Computed values

| Compound | Space group | Functional | Result |
|---|---|---|---|
| hexagonal Laves phase TaCr2 | - | r2SCAN | ħω_p (intraband, unscreened) 3.22 eV; lowest principal unscreened plasma frequency 3.09 eV; total solar absorptance of an opaque surface 39 %; fraction of daylight transmitted by a 10-nm-thick film 10 %; mean imaginary part of the interband dielectric function from 800 to 2500 nm 46 |
| Ca4MgNb3N8 | R-3m | r2SCAN | magnitude of C_Q(Nb) 40.3 MHz; highest pure quadrupole resonance frequency of niobium 6.71 MHz |
| AgVWO6 | P-31c | r2SCAN | effective hole mass parallel to the ab plane 1.3 m₀; hole effective mass along the c axis 0.60 m₀ |
| Mn2Al5Ge5 | Cmcm | r2SCAN | mean atomic volume 16 Å3/atom |
| Na3PuO4 | Cmmm | r2SCAN | minimum plutonium–oxygen bond distance d_min 1.96 Å; minimum sodium–oxygen bond distance d_min 2.33 Å |
| MgGa2Cl6 | C2/c | r²SCAN+rVV10 | mean atomic volume 25 Å3/atom |
| Rb7O2Br3 | I4/mmm | r²SCAN+rVV10 | mean atomic volume 34 Å3/atom |
| Y2NiP2 | P63/mmc | r2SCAN | plasma frequency 2.66 eV; RMS Fermi velocity 4.02 ×10⁵ m/s; λ × ρ_0 30.1 ×10⁻¹⁶ Ω m²; smallest principal plasma frequency 1.63 eV; largest principal plasma frequency 3.04 eV; resistivity × MFP along the best axis 22.9 ×10⁻¹⁶ Ω m² |